1. PbSnCs2I6 (P4/m): PET-MAD-S 1.6 (machine-learned potential) E_mix (ref. CsSnI3 and CsPbI3, both P4/mbm) 1.633 meV per atom